Calculated properties

- an N vacancy near the interface of Si3N4 on the polar faces of Al0.25Ga0.75N, 4.0 Å into the amorphous Si3N4 from interface 2, the N face, (000-1), of Al0.25Ga0.75N against Si3N4, at a site bonded to 3 Si: HSE06 (remark: one site in one model; one charge is only metastable; this method missed its lab check; includes rebonding) vertical charge transition level above the Al₀.₂₅Ga₀.₇₅N VBM (charge 0 → +1) 2.17 eV, Franck-Condon shift in the final state of the 0 → +1 charge transition 1.75 eV, ΔQ = (Σ mi ΔR_i²)^½ between charge states +1 and 0 6.5 amu^½ Å
- missing O atom near the interface of an Al₂O₃ film on Al₀.₂₅Ga₀.₇₅N(0001), 2.7 Å into the amorphous Al2O3 from interface 1, the Ga face, (0001), of Al0.25Ga0.75N against Al2O3, at a site bonded to 4 Al: HSE06 (remark: one site in one model; a metastable level; includes a wider rearrangement of the stack; this method missed its lab check; includes rebonding) vertical charge transition level above the Al₀.₂₅Ga₀.₇₅N VBM (charge 0 → +1) 0.86 eV, Franck-Condon shift in the final state of the 0 → +1 charge transition 1.69 eV, ΔQ = (Σ mi ΔR_i²)^½ between charge states +1 and 0 16.3 amu^½ Å